DFT results

According to DD-PBE0 on HSE06 geometries, the (Sc$_{\mathrm{Al}}$ + S$_{\mathrm{N}}$) complex in AlN (charge 0, spin 1/2, about Cs symmetry, nucleus: Al with 4 N at 1.84 to 1.91 Å, 3.1 Å from the atom with the most spin, mean of 2 alike) (remark: the isotropic part lacks core polarization) has an a$_{iso}$(²⁷Al) of -0.14 MHz and a ²⁷Al anisotropic hyperfine constant b (A∥ = a + 2b) of 2.10 MHz.
At the r²SCAN on HSE06 geometries level, C on O's site next to La on Al's site in α-Al2O3 in R-3c (charge +1, spin 1/2, about C1 symmetry, nucleus: Al with 6 O at 1.83 to 2.03 Å, 2.53 Å from the atom with the most spin) (remark: this charge is never the stable one; the isotropic part lacks core polarization) shows an a$_{iso}$(²⁷Al) of 17.6 MHz and a ²⁷Al anisotropic hyperfine constant b (A∥ = a + 2b) of 1.42 MHz.